Calculated properties

When the reaction O-H* + SiMe3(NMe2) → O-SiMe2(NMe2)* + CH4 (first ligand exchange) on amorphous SiO2 with an areal OH density of 4.1 groups/nm² (in-plane supercell area 1.45 nm²) is calculated with rev-vdW-DF2//r2SCAN+rVV10 (remark: r2SCAN+rVV10 missed its lab check on barriers; a higher saddle may lie on the way; a lower path may exist; one patch of a glass that a learned potential made), the Ea from the adsorbed state is 1.68 eV, the apparent barrier referenced to separated reactants is 0.68 eV, the reverse barrier height with respect to the products in their adsorbed state is 2.61 eV and the overall kinetic barrier for reaction and desorption (largest cumulative climb between any state and a later one) is 1.68 eV.

We ran rev-vdW-DF2//r2SCAN+rVV10 on the reaction Si2H5* + H* → SiH2* + SiH4(g) (elimination from an adsorbed fragment; the group's SiH3 leaves with the other site's H, and its Si atom bonds to that site) at the two atoms of one dimer (Si-Si2H5 and Si-H) on otherwise H-covered Si(001)-2×1 (2.36 nm² cell) (remark: not checked against measurements) and found that its activation energy Ea is 2.49 eV and its reverse barrier height with respect to the products in their adsorbed state is 1.42 eV.